According to rVV10, C6Ge2Si3Sn in P-62m has a formation energy of 0.67 eV per atom.
According to PET-OMAD-S (machine-learned potential), NbSn6V5Y in Cmm2 has a formation energy of -0.30 eV per atom.
According to GGA-PBEsol, L12 TaCo3 in Pm-3m has a formation energy of -0.28 eV per atom.
According to GGA-PBEsol, β-NaFeO2-type GeN2Zn has a formation energy of -0.30 eV per atom.
At the GGA-PBEsol level, MoNW in R3m shows a formation energy of -0.32 eV per atom.
According to r²SCAN, CdHg3Se4 in P-43m (remark: doubtful: it includes the strain energy of another functional's geometry) has a formation energy of -0.36 eV per atom.
According to LAK, a sheet of In2Sb6Se6Te5S (remark: doubtful: it includes the strain energy of another functional's geometry) has a formation energy of -0.14 eV per atom.
According to WC, Mg4O5Zn in C2/m (remark: doubtful: it includes the strain energy of another functional's geometry) has a formation energy of -2.58 eV per atom.
At the DFT-LDA level, an ultrathin sheet of BrNNb in P3m1 (1-layer slab) (remark: doubtful: it includes the strain energy of another functional's geometry) shows a formation energy of -1.09 eV per atom.
According to GGA-PBE, InNi2Sc2 in P4/mbm (remark: doubtful: it includes the strain energy of another functional's geometry) has a formation energy of -0.52 eV per atom.
Experimentally, O5Ta2 (phase not stated) has a formation enthalpy of -489 kcal/mol (298 K). According to revTPSS, O5Ta2 in Pmmn (remark: doubtful: it includes the strain energy of another functional's geometry) has a formation energy of -2.74 eV per atom.
According to GGA-PBEsol, SrCaCd4Sb4 in C2/m has a formation energy of -0.47 eV per atom.
According to PBE+D3(BJ), an ultrathin sheet of BrCaH in P4/nmm (1-layer slab) has a formation energy of -1.47 eV per atom.
According to PET-OMat-S (machine-learned potential), Ni4TiW in C2/m has a formation energy of -0.25 eV per atom.
At the PBE+D3(BJ) level, Ce2TeI2 in R-3m shows a formation energy of -1.46 eV per atom.
According to GGA-PBEsol, C3HfSi2 in Cmc2_1 has a formation energy of -0.20 eV per atom.
According to PBEsol+D3, an ultrathin sheet of SSnTe in P3m1 (1-layer slab) (remark: doubtful: it includes the strain energy of another functional's geometry) has a formation energy of -0.13 eV per atom.
In the lab, Br4K2Pd (P4/mmm) shows a formation enthalpy of -908.8 kJ/mol. At the PET-OMat-S (machine-learned potential) level, Br4K2Pd in P4/mmm shows a formation energy of -1.31 eV per atom.
According to GGA-PBEsol, NiPd3Pt2Si3 in Amm2 has a formation energy of -0.72 eV per atom.
At the SevenNet-0 (machine-learned potential) level, O6Pb2TiZr in P4mm shows a formation energy of -2.41 eV per atom.
At the rev-vdW-DF2 level, Ga2ScAl3B2N8 in Cm (remark: doubtful: it includes the strain energy of another functional's geometry) shows a formation energy of -1.13 eV per atom.
At the r2SCAN+D4 level, Hg2STe in R3m (remark: doubtful: it includes the strain energy of another functional's geometry) shows a formation energy of -0.16 eV per atom.
At the PET-MAD-S 1.6 (machine-learned potential) level, CdHgS2 in R3m shows a formation energy of -0.53 eV per atom.
According to PET-OMat-S (machine-learned potential), an ultrathin sheet of GeIn2Te4 in R-3m (1-layer slab) (remark: doubtful: it includes the strain energy of another functional's geometry) has a formation energy of -0.20 eV per atom.